Calculated properties

r2SCAN on r2SCAN+rVV10 geometries gives a C atom (bonded to H and 2 C; one of 3 alike) of intact adsorbed MgCp2 on fluorinated (-111) facet of m-HfO2 (θ_F = 18.3 nm⁻²) (surface coverage 0.76 nm⁻²) (remark: the surface is metastable, as it has a lower form; partly dissociated, with a bond stretched by over 18%; a bond of the surface opens) a ground-state partial charge on C from Bader analysis of -0.10 e and a full span of initial-state C 1s XPS shifts within the set of like atoms (highest − lowest) of 0.39 eV.

r2SCAN on r2SCAN+rVV10 geometries gives a C atom (bonded to 2 H and 2 C; C-C 1.51 to 1.52 Å) of intact adsorbed (benzene)(1,3-cyclohexadiene)ruthenium on dehydrated amorphous SiO2 with strained, exposed Si sites and 1.4 free OH/nm² (surface coverage 0.69 nm⁻²) (remark: one small patch, and a learned potential made the glass; the surface is metastable, as it has a lower form) a ground-state partial charge on C from Bader analysis of 0.07 e, a final-state Bader charge of C, including the core-hole charge of -1.06 e and an adsorbate's uptake of Bader electrons in response to core ionisation (overstates the charge transfer) of 0.09.

r2SCAN on r2SCAN+rVV10 geometries predicts that a C atom (bonded to O and 3 C; C-O 1.42 Å, C-C 1.53 Å) of intact adsorbed Hf(OtBu)4 on adsorbate-free Mo(110) (surface coverage 0.65 nm⁻²) (remark: the hole is probably overscreened in this small cell; a charge-transfer final state, so the main line may lie higher) has a final-state Bader charge of C, including the core-hole charge of -0.50 e and an adsorbate's uptake of Bader electrons in response to core ionisation (overstates the charge transfer) of 0.57.

r2SCAN on r2SCAN+rVV10 geometries gives a C atom (in C4H10AlO; bonded to 3 H and Al) of the adsorbed product of the step Ge-H* + AlMe2(OiPr) → Ge-AlMe(OiPr)* + CH4 on dimerized Ge(100) (2×1) with a monolayer of H, one on each dimer atom (surface coverage 0.78 nm⁻²) (remark: the product may have lower forms) a ground-state partial charge on C from Bader analysis of -0.71 e, a final-state Bader charge of C, including the core-hole charge of -1.37 e and an adsorbate's uptake of Bader electrons in response to core ionisation (overstates the charge transfer) of 0.26.